CdZn2S3 [Cc] / an optimally tuned hybrid (PBE-based) / tuned fraction of short-range exact exchange 31.0 % / quadratic spread of the Wannier function used to tune the functional 2.81 Å²
Zn24V15SbO64 [Cm] / DFT-r2SCAN / atomic volume 11.1 Å^3/atom